First-principles data

When the PdRuSi₂ (001) surface (space group P2₁) (9.4 Å thin film) is calculated with PBE, the work function φ is 4.80 eV.